Computed values

At the r²SCAN+rVV10//rev-vdW-DF2 level, the reaction HCOOH* → HCOO* + H* on Ru(101̄5) precovered with 0.6 p-cymene per nm² (1.69 nm² cell, cymene: p-cymene) (remark: the same calculation in rev-vdW-DF2 missed its lab check on clean surfaces' barriers; the search may have missed a lower arrangement of the layer) shows a reverse barrier referenced to the products adsorbed separately of 1.84 eV.